Computed values

| crystal | system | functional | remark | In 3d XPS binding energy shift vs. the mean over In atoms in the defect-free film [eV] |
|---|---|---|---|---|
| amorphous InGaZnO4 quenched at 3 K/ps | In atom (with a share of the trapped electrons; neighbours O at 2.15, 2.17, 2.17, 2.21 and 2.38 Å; nearest metal Ga at 2.53 Å; 4.04 Å from the defect) at interstitial H (charge -1; as a hydroxyl; nearest metals Ga at 2.4 Å, Ga at 2.4 Å, Zn at 2.5 Å, In at 3.1 Å and In at 3.2 Å) | r2SCAN ΔSCF | not checked against measurements; a learned potential made the glass; metals trap two of the electrons, and in HSE06 such forms are almost never as stable as charge +1; includes a lasting rearrangement of the glass; without the cell's charged background, about 0.2 eV higher per unit of positive charge | -0.59 |